DFT results

| compound | symmetry | case | theory | remark | result |
|---|---|---|---|---|---|
| AgCu | P4/mmm | -0.75% uniaxial strain along [110] | PET-OMat-S (machine-learned potential) | - | energy relative to the unstrained structure 0.148 meV atom⁻¹; uniaxial stress (tension positive) -0.417 GPa |
| CuAuBi2Te6 | Cm | +1.6% uniaxial strain along [001] | CHGNet 0.3.0 (machine-learned potential) | doubtful: it relaxed to a cell whose proportions differ from the given one's by over 8% | energy relative to the unstrained structure 0.238 meV atom⁻¹; uniaxial stress (tension positive) 0.142 GPa |
| LiLu2NbO6 | P21/c | +0.8% biaxial strain in the (010) plane | r²SCAN | - | energy relative to the unstrained structure 0.770 meV atom⁻¹; mean biaxial stress (tension positive) 1.323 GPa |
| CrRh3 | Pm-3m | -2% biaxial strain in the (001) plane | MACE-MPA-0 (machine-learned potential) | - | energy relative to the unstrained structure 17.13 meV atom⁻¹; mean biaxial stress (tension positive) -10.20 GPa |